Calculations on trigonal AgSnGaF6 (space group P3) (+3% (0001) biaxial strain, out-of-plane dimension fixed) with HSE06+BSE yield a binding energy of the lowest direct exciton of 2.529 eV and an energy of the lowest bright exciton of 4.289 eV.
With HSE06+BSE, we obtain for SiO2 (space group I-4) a binding energy of the lowest direct exciton of 1.523 eV and a refractive index at 589 nm with excitons of 1.481. In the lab, SiO2 (quartz, P3121) shows a refractive index of 1.553 (at 589.3 nm, 293 K). In the lab, SiO2 (α-quartz, P3121) shows an exciton binding energy of 0.6 eV (single crystal, approximate, absorption edge minus first exciton peak).
With HSE06+BSE, we obtain for BaCdBO3F (space group P-6) a binding energy of the lowest direct exciton of 0.717 eV, an energy of the lowest bright exciton of 4.634 eV and a refractive index at 589 nm with excitons of 1.833.
Calculations on monoclinic KAgC2N2 (space group C2/m) with HSE06+BSE yield a binding energy of the lowest direct exciton of 1.782 eV, an energy of the lowest bright exciton of 3.020 eV and a refractive index at 589 nm with excitons of 1.800. Experimentally, KAgC2N2 (P-31c) has a refractive index of 1.63 (at 589 nm, along c, 298 K).
With HSE06+BSE, we obtain for cubic yttrium oxyfluoride (space group F-43m) (lattice parameters set to LaOF values) a binding energy of the lowest direct exciton of 0.962 eV, an energy of the lowest bright exciton of 5.491 eV and a refractive index at 589 nm with excitons of 1.988. As measured, unstrained YOF (orthorhombic) has a refractive index of 1.76 (at 589 nm).
Calculations on trigonal CsCdGaCl6 (space group P312) with HSE06+BSE yield a binding energy of the lowest direct exciton of 1.527 eV, an energy of the lowest bright exciton of 3.980 eV and a refractive index at 589 nm with excitons of 1.836.
With HSE06+BSE, we obtain for hexagonal KScO2 (space group P63/mmc) a binding energy of the lowest direct exciton of 1.026 eV, an energy of the lowest bright exciton of 4.996 eV and a refractive index at 589 nm with excitons of 1.986.
Calculations on monoclinic Ca2AlGaTa2O10 (space group C2) with HSE06+BSE yield a binding energy of the lowest direct exciton of 0.809 eV, an energy of the lowest bright exciton of 4.761 eV and a refractive index at 589 nm with excitons of 2.052.
Calculations on orthorhombic Cs2SrI3Cl (space group Immm) with HSE06+BSE yield a binding energy of the lowest direct exciton of 0.922 eV, an energy of the lowest bright exciton of 4.013 eV and a refractive index at 589 nm with excitons of 1.902.
With HSE06+BSE, we obtain for Ba2ZnWO6 (space group Fm-3m) a binding energy of the lowest direct exciton of 0.922 eV, an energy of the lowest bright exciton of 4.193 eV and a refractive index at 589 nm with excitons of 2.271.
Calculations on orthorhombic gallium tantalate (space group Pnc2) with HSE06+BSE yield a binding energy of the lowest direct exciton of 0.550 eV and a refractive index at 589 nm with excitons of 2.291.
With HSE06+BSE, we obtain for tetragonal HfSnO4 (space group I-4m2) a binding energy of the lowest direct exciton of 0.565 eV, an energy of the lowest bright exciton of 4.614 eV and a refractive index at 589 nm with excitons of 2.012.